DFT (r2SCAN) gives Y2RuGa8 [P4/mmm, No. 123] a main component V_zz of the EFG tensor at Y of -0.94 ×10²¹ V/m², an electric field gradient asymmetry η at the yttrium nucleus of 0.00, a main component V_zz of the EFG tensor at Ru of -1.25 ×10²¹ V/m², an electric field gradient asymmetry η at the ruthenium nucleus of 0.00, a Ru quadrupolar coupling constant C_Q (absolute value) of 13.9 MHz and a highest-frequency Ru NQR line of 4.17 MHz. DFT (r2SCAN) gives ZrSnGe2O7 [C2] a main component V_zz of the EFG tensor at Ge of 4.30 ×10²¹ V/m², an electric field gradient asymmetry η at the germanium nucleus of 0.38, a Ge quadrupolar coupling constant C_Q (absolute value) of 20.4 MHz and a highest-frequency Ge NQR line of 3.36 MHz. r2SCAN+rVV10 gives SrCuSb [P-6m2] a main component V_zz of the EFG tensor at Sr of -2.13 ×10²¹ V/m², an electric field gradient asymmetry η at the strontium nucleus of 0.00, a Sr quadrupolar coupling constant C_Q (absolute value) of 15.7 MHz, a highest-frequency Sr NQR line of 2.62 MHz, a main component V_zz of the EFG tensor at Cu of 8.41 ×10²¹ V/m² and an electric field gradient asymmetry η at the copper nucleus of 0.00. DFT (r2SCAN) predicts that Zr5Si2Bi2 [Cmce] has a main component V_zz of the EFG tensor at Si of 2.17 ×10²¹ V/m², an electric field gradient asymmetry η at the silicon nucleus of 0.24, a main component V_zz of the EFG tensor at Bi of 17.7 ×10²¹ V/m², an electric field gradient asymmetry η at the bismuth nucleus of 0.35, a Bi quadrupolar coupling constant C_Q (absolute value) of 180 MHz and a highest-frequency Bi NQR line of 29.7 MHz. DFT (r2SCAN) predicts that TiNb2Rh9 [P4/mmm, No. 123] has a main component V_zz of the EFG tensor at Ti of 0.17 ×10²¹ V/m², an electric field gradient asymmetry η at the titanium nucleus of 0.00, a Ti quadrupolar coupling constant C_Q (absolute value) of 1.01 MHz, a highest-frequency Ti NQR line of 0.216 MHz, a main component V_zz of the EFG tensor at Nb of -0.13 ×10²¹ V/m² and an electric field gradient asymmetry η at the niobium nucleus of 0.00. DFT (r2SCAN) gives La3Pd2Ga9 [Immm, No. 71] a main component V_zz of the EFG tensor at Pd of 1.56 ×10²¹ V/m², an electric field gradient asymmetry η at the palladium nucleus of 0.75, a Pd quadrupolar coupling constant C_Q (absolute value) of 24.8 MHz and a highest-frequency Pd NQR line of 6.85 MHz. DFT (r2SCAN) gives Ca2Au2Ge [C2/c] a main component V_zz of the EFG tensor at Ca of 1.02 ×10²¹ V/m², an electric field gradient asymmetry η at the calcium nucleus of 0.97, a Ca quadrupolar coupling constant C_Q (absolute value) of 1.01 MHz, a highest-frequency Ca NQR line of 0.194 MHz, a main component V_zz of the EFG tensor at Ge of 4.13 ×10²¹ V/m² and an electric field gradient asymmetry η at the germanium nucleus of 0.50. DFT (r2SCAN) gives Ti2Cu2Zn [I4/mmm] a main component V_zz of the EFG tensor at Ti of 1.25 ×10²¹ V/m², an electric field gradient asymmetry η at the titanium nucleus of 0.00, a Ti quadrupolar coupling constant C_Q (absolute value) of 7.48 MHz, a highest-frequency Ti NQR line of 1.60 MHz, a main component V_zz of the EFG tensor at Cu of -2.60 ×10²¹ V/m² and an electric field gradient asymmetry η at the copper nucleus of 0.00.